Relaxed structures from a DFT study of Be on Si's site next to Ga on Si's site in SiC (P63mc); 4H polytype, on the hexagonal site of Si and the hexagonal site of Si

They can include metastable forms, forms that only their symmetry keeps from distorting, and reference structures, such as a clean host or a free molecule. Many lattices were held, and may come from another functional. Learned potentials proposed many of the starting structures, and made any amorphous part.

A supercell with the defect (1 Be, 80 C, 1 Ga and 78 Si atoms, net moment 3 μB), relaxed in HSE06:
160
Lattice="-6.1558 10.6622 0 7.6948 -2.6655 -10.0772 -12.3116 -5.3311 0" pbc="T T T"
Si -3.083 0.009 -10.07
Si -0.006 0 -10.075
Si -1.547 2.664 -10.05
Si 1.534 2.666 -10.074
C -6.156 -5.327 -8.19
C -3.09 -5.329 -8.191
C -7.696 -2.669 -8.188
C -4.62 -2.666 -8.188
C -1.548 -2.651 -8.191
C 1.542 -2.664 -8.187
C 4.63 -2.649 -8.19
C -9.23 0.002 -8.189
C -6.168 -0.017 -8.191
C -3.095 -0.011 -8.195
C 0.001 0.005 -8.186
C 3.077 0.001 -8.187
C -4.631 2.539 -8.241
C -10.769 2.67 -8.191
C -7.696 2.664 -8.189
C -1.519 2.68 -8.18
C 1.546 2.666 -8.185
C 0.022 5.342 -8.19
C -6.24 5.371 -8.233
C -2.976 5.386 -8.232
Be -3.022 1.803 -7.709
Si -4.624 -6.219 -7.558
Si -6.158 -3.553 -7.557
Si -3.083 -3.552 -7.558
Si -0.002 -3.552 -7.554
Si -7.702 -0.897 -7.556
Si -4.617 -0.876 -7.559
Si -1.551 -0.857 -7.555
Si 1.534 -0.888 -7.556
Si 4.615 -0.883 -7.556
Si -9.235 1.775 -7.558
Si -6.156 1.757 -7.556
Si -0.019 1.786 -7.562
Si 3.074 1.774 -7.557
Si -7.704 4.442 -7.558
Si -1.533 4.43 -7.563
Si 1.541 4.439 -7.558
Si -3.068 7.109 -7.559
Si 0 7.11 -7.557
Ga -4.579 4.422 -7.525
C -7.698 -6.22 -5.663
C -9.234 -3.556 -5.663
C -6.159 -3.556 -5.664
C -3.08 -3.555 -5.664
C -10.773 -0.888 -5.663
C -7.697 -0.891 -5.663
C -4.624 -0.895 -5.664
C -1.539 -0.891 -5.663
C 1.536 -0.889 -5.662
C -12.312 1.78 -5.664
C -9.236 1.777 -5.665
C -6.164 1.775 -5.66
C 0.005 1.778 -5.664
C -10.774 4.443 -5.664
C -7.695 4.443 -5.662
C -1.537 4.452 -5.662
C -6.156 7.106 -5.662
C -3.08 7.106 -5.663
C -4.619 4.447 -5.552
C -3.082 1.78 -5.534
Si -3.081 -0.016 -5.053
Si -1.521 2.681 -5.054
Si -6.156 -5.331 -5.04
Si -7.694 -2.666 -5.04
Si -4.618 -2.667 -5.041
Si -1.537 -2.668 -5.043
Si -12.31 0.005 -5.04
Si -9.233 0.002 -5.041
Si -6.155 0.001 -5.038
Si -0.001 0.003 -5.04
Si 3.076 0 -5.04
Si -10.771 2.667 -5.042
Si -7.696 2.669 -5.038
Si -4.635 2.679 -5.027
Si 1.541 2.666 -5.042
Si -9.232 5.332 -5.039
Si -6.153 5.332 -5.02
Si -3.078 5.331 -5.018
Si -4.617 7.995 -5.04
Si -1.542 7.995 -5.041
C -9.235 -5.333 -3.152
C -10.773 -2.666 -3.154
C -7.696 -2.667 -3.152
C -4.617 -2.667 -3.153
C -9.233 0.002 -3.154
C -3.079 0 -3.151
C 0 0 -3.151
C -13.853 2.663 -3.154
C -10.77 2.665 -3.156
C -12.312 5.329 -3.154
C -9.234 5.331 -3.151
C -7.693 7.995 -3.154
C -12.31 0.002 -3.149
C -6.157 -0.002 -3.149
C -7.697 2.666 -3.148
C -4.621 2.656 -3.126
C -1.539 2.667 -3.148
C -6.166 5.336 -3.131
C -3.069 5.336 -3.13
C -4.617 7.995 -3.149
Si -10.771 -4.442 -2.521
Si -7.694 -4.444 -2.523
Si -12.306 -1.773 -2.521
Si -9.235 -1.774 -2.527
Si -6.154 -1.778 -2.52
Si -3.072 -1.779 -2.528
Si -13.846 0.891 -2.512
Si -10.769 0.892 -2.521
Si -7.693 0.89 -2.519
Si -4.617 0.884 -2.514
Si -1.537 0.89 -2.524
Si -12.311 3.549 -2.531
Si -15.389 3.553 -2.521
Si -9.233 3.557 -2.516
Si -6.16 3.558 -2.512
Si -3.077 3.555 -2.517
Si -10.77 6.218 -2.518
Si -7.698 6.222 -2.511
Si -4.617 6.22 -2.513
Si -6.155 8.884 -2.521
C -10.77 -4.442 -0.625
C -12.312 -1.775 -0.625
C -9.241 -1.771 -0.64
C -6.154 -1.778 -0.626
C -13.848 0.888 -0.62
C -10.772 0.89 -0.628
C -7.694 0.889 -0.623
C -4.616 0.885 -0.619
C -1.536 0.891 -0.627
C -12.313 3.538 -0.648
C -15.388 3.553 -0.625
C -9.235 3.557 -0.622
C -6.157 3.554 -0.617
C -3.078 3.552 -0.62
C -13.851 6.218 -0.63
C -10.771 6.219 -0.627
C -7.697 6.222 -0.62
C -4.616 6.22 -0.619
C -9.222 8.892 -0.641
C -6.152 8.886 -0.626
Si -10.773 -2.666 -0.004
Si -7.703 -2.666 -0.011
Si -12.31 0.003 0.001
Si -9.236 0.002 -0.004
Si -6.158 -0.005 0.001
Si -3.077 -0.001 -0.003
Si 0 -0.001 -0.003
Si -13.851 2.663 -0.003
Si -4.62 2.663 0
Si -1.54 2.666 -0.002
Si -15.386 5.329 -0.001
Si -12.306 5.308 -0.013
Si -3.079 5.329 0
Si -10.763 7.998 -0.007
Si -7.695 7.996 0
Si -4.616 7.995 -0.001
